DFT results

compound, space group, case, method, substitution energy [eV]
Ba2SrPt3Sb3, R32, "Sn substituting for Sb, 1 in 12", PBEsol, 0.5